Within r2SCAN+rVV10 with HSE06 band edges, a F vacancy in NbOF₃ (space group Cmcm, #63) (site 8g at 0.22 0.29 0.25) (remark: further charges may be stable) is found to have a number of unpaired electrons (q = +1) of 0.00 and a number of unpaired electrons (q = 0) of 1. Within r2SCAN with HSE06 band edges, an Al-on-Si antisite defect in BeAl₂SiN₄ (space group I4̄2m, #121) (remark: further charges may be stable) is found to have a number of unpaired electrons (q = 0) of 1 and a number of unpaired electrons (q = -1) of 0.00. A P vacancy in AgScP₂S₆ (space group P3̄1c, #163) was studied in r2SCAN+rVV10 with HSE06 band edges, where its number of unpaired electrons (q = +1) equals 0.00, its number of unpaired electrons (q = 0) equals 1 and its number of unpaired electrons (q = -1) equals 0.00. Within r2SCAN+rVV10 with HSE06 band edges, an As-on-In antisite defect in zinc blende InAs (remark: further charges may be stable) is found to have a number of unpaired electrons (q = +2) of 0.00 and a number of unpaired electrons (q = +1) of 1. N incorporated on the O sublattice in CaPt₃O₆ (space group Cmmm, #65) (site 8p at 0.21 0.37 0) was studied in r2SCAN with HSE06 band edges, where its number of unpaired electrons (q = 0) equals 1 and its number of unpaired electrons (q = -1) equals 0.00. Within r2SCAN+rVV10 with HSE06 band edges, Ge on As's site in Rb2Mg5As4 (space group Cmcm) (site 8f at 0 0.27 0.1) is found to have a number of unpaired electrons (q = +1) of 2, a number of unpaired electrons (q = 0) of 1 and a number of unpaired electrons (q = -1) of 0.00. Within r2SCAN with HSE06 band edges, N incorporated on the O sublattice in YSc₃O₆ (space group Ia3̄, #206) (remark: further charges may be stable) is found to have a number of unpaired electrons (q = +2) of 1, a number of unpaired electrons (q = 0) of 1 and a number of unpaired electrons (q = -1) of 0.00. Within r2SCAN with HSE06 band edges, N incorporated on the O sublattice in Rb₂Na₃ReO₆ (space group C2/m, #12) (site 8j at 0.22 0.37 0.7) is found to have a number of unpaired electrons (q = +3) of 0.00, a number of unpaired electrons (q = +2) of 1, a number of unpaired electrons (q = +1) of 0.00, a number of unpaired electrons (q = 0) of 1 and a number of unpaired electrons (q = -1) of 0.00. S incorporated on the N sublattice in Hf₃O₃N₂ (space group Cm, #8) (site 2a at 0.82 0 0.06) was studied in r2SCAN with HSE06 band edges, where its number of unpaired electrons (q = +1) equals 0.00, its number of unpaired electrons (q = 0) equals 1, its number of unpaired electrons (q = -2) equals 1 and its number of unpaired electrons (q = -3) equals 0.00. A Ga vacancy in ZnInGaO₄ (space group R3m, #160) was studied in r2SCAN with HSE06 band edges (remark: further charges may be stable), where its number of unpaired electrons (q = +1) equals 2, its number of unpaired electrons (q = -1) equals 2, its number of unpaired electrons (q = -2) equals 1 and its number of unpaired electrons (q = -3) equals 0.00. Within r2SCAN with HSE06 band edges, vanadium incorporated on the Cu sublattice in ordered CuGaTe₀.₅S₁.₅ (space group C2, #5) is found to have a number of unpaired electrons (q = +2) of 2, a number of unpaired electrons (q = +1) of 3 and a number of unpaired electrons (q = -1) of 3. Within r2SCAN+rVV10 with HSE06 band edges, N incorporated on the S sublattice in KNdS₂ (space group R3̄m, #166) (remark: further charges may be stable) is found to have a number of unpaired electrons (q = +2) of 1, a number of unpaired electrons (q = 0) of 1 and a number of unpaired electrons (q = -1) of 0.00.